DFT results

Hf(NH₃)Br₃* → Hf(NH₂)Br₃* + H* on Hf/N-terminated HfN(100)
functional: RPBE//rev-vdW-DF2
remark: the barrier may be too low, as DFT didn't follow the whole path
reaction barrier measured from the adsorbed reactant: 0.33 eV

surface reaction SiCl₂CH₂CHCH₂_ads → CH₂CHCH₂_ads + SiCl₂_ads at the Co/Si-terminated (110) surface of CoSi₂
functional: optB88-vdW//rev-vdW-DF2
remark: the same calculation in rev-vdW-DF2 missed its lab check
reaction barrier measured from the adsorbed reactant: 1.20 eV